Computed values

[r²SCAN] BiInO3 (space group Pna21), (310) surface: surface energy = 0.85 J/m2
[r²SCAN] Cu3BSe4 (space group I-42m), (112) surface: surface energy = 0.45 J/m2
[r2SCAN+rVV10] Cd4Al6O12Te (space group I-43m, No. 217): net magnetic moment = 0.00 μB/atom
[r²SCAN] Y3Hf5N8 (space group R-3m, No. 166): formation energy = -1.96 eV/atom
[r2SCANh] Ag2CdSiS4 (space group I-42m, No. 121): net magnetic moment = 0.00 μB/atom
[DD-RSH-CAM with spin-orbit coupling] InAsS4 (space group I-4, No. 82): calculated excess of the least direct gap over the band gap by DD-RSH-CAM = 0.39 eV
[r2SCAN+rVV10] Sr(N3)2 (strontium azide) (space group Fddd, No. 70): formation energy = -0.30 eV/atom; vs experiment: formation enthalpy 6.8 kJ/mol
[r2SCAN+U] Zn3Mo2O9(101) surface (space group P21/m, No. 11): surface energy = 0.43 J/m2
[r²SCAN] Ca3Al2O6 (tricalcium aluminate) (space group P1, No. 1), (001) surface (remark: perhaps lowered by a distortion): surface energy = 1.27 J/m2
[HSE] Mg2InN (space group P63/mmc, No. 194): formation energy = -0.47 eV/atom
[r2SCAN+rVV10] Li4Hf3S8 (space group R-3m): density-of-states mass of the electrons = 1.30 mₑ, density-of-states mass of the holes = 2.40 mₑ, electrons' least distance to the next band, among the states near their edge = 0.00 eV, electron mass in the lightest direction = 0.49 mₑ, electron mass in the heaviest direction = 1.01 mₑ, distance from the electrons' edge to the other spin's = 0.00 eV
[GGA-PBEsol] Y4CdS2 (space group Cmcm, No. 63): formation energy = -1.36 eV/atom